Formula  Space group  Case  Method  Remark  Result
BaLa2O2F4  I4/mmm  -  r2SCAN+rVV10  -  net magnetic moment μ 0.00 μB/atom
Pt3Pd/Ir(111) (ε = +0.8%, T = 90 °C)  -  -  RPBE  -  d-band centre (εd) -2.53 eV; E_exch with layer 2 (minimum) 0.67 eV
1.4 µm, 1×10¹⁵ cm⁻³ doped Al3GaAs3P layer  -  -  golden-rule ionisation rates on PBE orbitals with energies matched to HSE06  -  threshold for impact ionisation by electrons 3.50 eV
BaIr2Ge2  I4/mmm  (001) surface  r2SCAN+rVV10  -  surface formation energy 0.96 J/m²
SmVB4(101) surface  Pbam, No. 55  -  r²SCAN  -  E_vac − EF 3.44 eV
NaSrRhSi  P4/nmm, No. 129  -  r2SCAN+rVV10  -  atomic volume 27.8 Å3/atom
TbPdSb2  P4/nmm, No. 129  -  r²SCAN  -  calculated density 8.97 g/cm3; energy above the convex hull of competing phases 68 meV per atom; electronic density of states at the Fermi level N(EF) 0.55 per eV per atom
1.55 µm of Al3GaSb4, doped to 1e15 cm⁻³  -  -  band-to-band tunnelling in the simulated diode, from HSE06-matched PBE bands  an upper limit  log10 tunnel current at BV -20 A/cm²
Ba2(BH4)P  P6_3mc, No. 186  -  r²SCAN  -  energy above the convex hull of competing phases 11 meV per atom
Cs2RbBiF6  P2_1/c, No. 14  -  r²SCAN  -  calculated density 4.81 g/cm3; energy above the convex hull of competing phases -5 meV per atom; crystal binding energy relative to isolated atoms 3.81 eV/atom
Pb3Br7  C2/m, No. 12  -  r2SCAN+rVV10  -  formation energy -0.91 eV/atom
CsCl-type potassium chloride  -  -  r2SCAN+rVV10  -  stabilisation energy of the self-trapped hole relative to the delocalised hole 0.81 eV; hole polaron level depth (ε_pol − E_VBM) 2.57 eV; hole polaron hopping barrier 0.20 eV
sulvanite-type copper tantalum telluride  -  -  r²SCAN  -  net magnetic moment μ 0.00 μB/atom
strained hexagonal BN (ε = (+1, 0)%) with C impurities at (0,0), (1,-1) and (1,1) on the boron sublattice and at (0,-1), (0,0) and (1,1) on the nitrogen sublattice  -  -  r2SCAN Berry phase and orbital centroids  -  dipole moment difference between excited and ground states 16.6 D
tetragonal lead bismuth niobate(001) surface  -  -  band alignment in G0W0 (on r2SCAN's bands)  -  E_vac − E_VBM at the G0W0 level 5.74 eV; electron affinity χ of the lowest-energy surface from G_0W_0 3.18 eV
Ca3In2O6  C2/m, No. 12  -  r²SCAN  -  calculated density 4.80 g/cm3; energy above the convex hull of competing phases 57 meV per atom; crystal binding energy relative to isolated atoms 5.11 eV/atom
Au3InBi  Pm, No. 6  -  r2SCAN+rVV10  -  atomic volume 21.3 Å3/atom
AcS  Fm-3m  -  r²SCAN  -  Wulff-averaged surface energy 0.63 J/m²; flatness of the minimum-surface-energy crystal shape 1; degree of elongation of the equilibrium particle shape 1; energy of formation for a particle 5 nanometres in size -2.133 eV/atom
Be2AsI  P-3m1  -  HSE06+D3  -  calculated band gap 0.71 eV
Y2O3 containing an isolated gallium atom at chemical potential Δμ(O) = −2 eV  -  -  HSE  -  thermal trap depth of the first electron 0.479 eV; photoionization energy of the first trapped electron 2.17 eV; effective correlation energy U -0.780 eV; Eb 0.000 eV
LiCu  Pm-3m  -  r2SCAN+rVV10  -  net magnetic moment μ 0.00 μB/atom
BaAuGa(210) surface  P2_13, No. 198  -  r²SCAN  -  surface formation energy 0.72 J/m²
Eu2O2Te  I4/mmm, No. 139  -  r²SCAN  -  formation energy -2.69 eV/atom
GaSe:Cd (N_Cd = 10^16.92 cm⁻³, T_growth = 800 °C, anion share = 1)  -  -  Ours   (r2SCAN)  -  log10 of the hole concentration in cm⁻³ 16.68; solid solubility as log10(atoms/cm³) 17.68; dopant supersaturation -0.230 eV